Simulation summary

Crystal, Symmetry, Functional, Remark, Formation energy per atom [eV/atom], measured
tetragonal ordered SrZr₀.₅Ti₀.₅O₃, "P4/mbm, #127", GGA-PBE, -, -3.21, -
cubic HfPtSi, "F4̄3m, #216", PET-MAD-S 1.6 (machine-learned potential), -, -1.09, -
trigonal ordered Ti₁.₅Hf₁.₅AlC₂, "P3̄m1, #164", PET-OMat-S (machine-learned potential), -, -0.80, -
LaWAs3, R-3c, GGA-PBE, doubtful: it includes the strain energy of another functional's geometry, -0.32, -
rutile (TiO₂), -, GGA-PBEsol, -, -3.13, "formation enthalpy -218 kcal/mol, or -3.151 eV/atom (rutile, 298 K)"
SrRuO3, Cmcm, GGA-PBE, -, -1.77, -
monoclinic InCu₇O₄, "C2/m, #12", r²SCAN, -, -0.49, -
monoclinic TmFeO₃, "Cc, #9", PBE+U, -, -2.92, -
rhombohedral In₆P₅As, "R3, #146", GGA-PBE, -, -0.23, -
Ga3ScO6, R3, GGA-PBEsol, -, -2.35, -
tetragonal BaCa₂Sn₃O₉, "P4/mmm, #123", SCAN, doubtful: it includes the strain energy of another functional's geometry, -2.40, -
tetragonal Rb₃NbSe₄, "I4̄2m, #121", GGA-PBE, -, -1.06, -